Simulation summary

AM05 run on Ta4AlGeC2 in P-6m2 finished: formation energy per atom = -0.55 eV per atom
vdW-DF2 run on trigonal NbSi3C4 in P3m1 (remark: doubtful: it includes the strain energy of another functional's geometry) finished: formation energy per atom = -0.07 eV per atom
AM05 run on monoclinic PtPdSi in Pm (remark: doubtful: it includes the strain energy of another functional's geometry) finished: formation energy per atom = -0.74 eV per atom
DFT (PBE) run on cubic Dy3Co3As4 in I-43d finished: formation energy per atom = -0.75 eV per atom
r2SCAN+rVV10 run on monoclinic ordered GeS0.25Se0.25Te0.5 in Pm finished: formation energy per atom = -0.11 eV per atom
PET-OMat-S (machine-learned potential) run on monoclinic Ti3CN2 in C2/m finished: formation energy per atom = -1.51 eV per atom
rev-vdW-DF2 run on trigonal ordered PtS0.5SeTe0.5 in P3m1 finished: formation energy per atom = 0.02 eV per atom
revPBE run on orthorhombic BaSrMn2O5 in Pmc21, FM spin arrangement (remark: doubtful: it includes the strain energy of another functional's geometry) finished: formation energy per atom = -2.03 eV per atom
DFT (PBE) run on tetragonal ScNaInHg in P4/nmm finished: formation energy per atom = -0.24 eV per atom
DFT (PBE) run on rhombohedral AuCrS2 in R-3m (remark: not the ground state) finished: formation energy per atom = -0.17 eV per atom
DFT (PBEsol) run on cubic Mo4GaTe8 in F-43m (remark: doubtful: it includes the strain energy of another functional's geometry) finished: formation energy per atom = -0.24 eV per atom
PBE+U run on KMnOF3 in Pbam finished: formation energy per atom = -2.45 eV per atom
DFT (PBE) run on orthorhombic Rb2Mn5As4 in Cmcm finished: formation energy per atom = -0.21 eV per atom
WC run on monoclinic Au3Ag2In2Si3 in Pm (remark: doubtful: it includes the strain energy of another functional's geometry) finished: formation energy per atom = 0.09 eV per atom
DFT (PBE) run on rhombohedral AuBiOSe in R3m finished: formation energy per atom = -0.26 eV per atom
DFT (PBE) run on Zr4Se3Te5 in Pm (remark: doubtful: it includes the strain energy of another functional's geometry) finished: formation energy per atom = -1.04 eV per atom
r2SCAN meta-GGA run on orthorhombic HfSnSi4Ge6 in C222 (remark: doubtful: it includes the strain energy of another functional's geometry) finished: formation energy per atom = 0.15 eV per atom
PET-OMat-S (machine-learned potential) run on WTiC2 in P3m1 finished: formation energy per atom = 0.04 eV per atom
DFT (PBEsol) run on ZrTi2VO8 in Cm finished: formation energy per atom = -3.03 eV per atom
vdW-DF run on ReSTe in P63mc finished: formation energy per atom = 0.01 eV per atom
PBE+U run on hexagonal Eu2NiGa3 in P63/mmc finished: formation energy per atom = -0.42 eV per atom
PBE+U run on orthorhombic V9FeO15F5 in Amm2 finished: formation energy per atom = -2.57 eV per atom
PET-MAD-S 1.6 (machine-learned potential) run on HfTi2Nb2N5 in R-3m finished: formation energy per atom = -1.64 eV per atom
DFT-LDA run on rhombohedral Bi3SbSe6 in R3m finished: formation energy per atom = -0.30 eV per atom
DFT (PBE) run on tetragonal Lu2ScAlO6 in I4/m (remark: doubtful: it includes the strain energy of another functional's geometry) finished: formation energy per atom = -3.29 eV per atom
rev-vdW-DF2 run on rhombohedral NiPSe3 in R-3 (remark: not the ground state) finished: formation energy per atom = -0.12 eV per atom
r2SCAN meta-GGA run on hexagonal ZnIn2SnO6 in P-6m2 (remark: doubtful: it includes the strain energy of another functional's geometry) finished: formation energy per atom = -1.63 eV per atom
DFT (PBEsol) run on cubic Sc3BSn in Pm-3m finished: formation energy per atom = -0.64 eV per atom
PBE+U run on monoclinic MgMn5O8 in C2 finished: formation energy per atom = -2.20 eV per atom
DFT (PBEsol) run on tetragonal ScAlAs2 in P4/mmm finished: formation energy per atom = -0.74 eV per atom
SevenNet-l3i5 (machine-learned potential) run on trigonal MgZn2S3 in P3m1 finished: formation energy per atom = -1.01 eV per atom
PET-OMAD-S (machine-learned potential) run on monoclinic ordered CuAsS1.5Te0.5Se in Cm finished: formation energy per atom = 0.01 eV per atom